Compound	Theory	Activation energy for O$_{2}$ dissociation [eV]	E$_{ads}$(O$_{2}$, dissociative) [eV]	Surface work function φ prior to O$_{2}$ adsorption [eV]
O$_{2}$/Ta(110) system at 1/4 ML O precoverage	the mean of r2SCAN and BEEF-vdW	0.00	-9.34	4.60